Simulation summary

NiSi$_{2}$ (space group Fm-3m), randomly distributed Co_Ni substitutional defects, 12.1 defects per 100 lattice sites, i.e. 36% of the Ni sublattice by GGA-PBEsol => density 5.01 g/cm³, volume change from the perfect crystal with as many sites (uncertain by 0.5 points or more) -2.8 %
Ru (space group P6$_{3}$/mmc), randomly distributed Pd_Ru substitutional defects, N$_{defects}$/N$_{sites}$ = 3.1/100 by GGA-PBEsol => density 12.7 g/cm³, volume change from the perfect crystal with as many sites (uncertain by 0.5 points or more) 0.2 %
solid In2(C12H27O4Si)2(Me)4 (C12H27O4Si has SMILES CC(C)(C)O[Si]([O-])(OC(C)(C)C)OC(C)(C)C), molecular crystal, space group Pnn2, 2 formula units per primitive cell, hypothetical packing copied from the Al analogue by rev-vdW-DF2 (remark: the real compound may be bridged, and far less volatile) => density 1.381 g/cm³, shortest lattice constant 9.231 Å, middle lattice constant 14.471 Å, longest lattice constant 14.704 Å
Nd-doped wurtzite GaN with Nd on 33.3% of cation sites, σ = 0, single SQS configuration, Ga$_{32}$Nd$_{16}$N$_{48}$ by r2SCAN+rVV10 => density 6.529 g/cm³, effective polar phonon frequency (perpendicular to c) 433 cm-1, effective polar phonon frequency (along c) 379 cm-1
RuAl (space group Pm-3m), randomly distributed Ti_Al substitutional defects, 11.8 defects per 100 lattice sites, i.e. 24% of the Al sublattice by GGA-PBEsol => density 8.22 g/cm³, volume change from the perfect crystal with as many sites (uncertain by 0.5 points or more) 1.8 %
FeSi$_{2}$ (space group P4/mmm), randomly located silicon vacancy defects (V_Si), 6.2 per 100 lattice sites, i.e. 9% of the Si sublattice, ferromagnetic initialization by GGA-PBEsol (remark: not fully relaxed) => density 4.89 g/cm³, volume change from the perfect crystal with as many sites (uncertain by 0.5 points or more) -1.1 %
Al (space group Fm-3m), randomly placed Zn atoms on Al sites, 5.8 per 100 lattice sites by GGA-PBEsol => density 3.01 g/cm³, volume change from the perfect crystal with as many sites (uncertain by 0.5 points or more) -0.7 %
P42/nmc-phase HfO$_{2}$ whose cation sites are 12.5% Y and whose O sites are 3.12% vacant, the vacancies compensating the dopant, Hf$_{28}$Y$_{4}$O$_{62}$ SQS supercell, one configuration, matched to the polar phase's (001) plane at -2% biaxial strain, own lowest-energy orientation by r2SCAN+rVV10 (remark: the tetragonal cell is distorted, and is tetragonal only on average) => density 10.005 g/cm³, effective polar phonon frequency 249 cm-1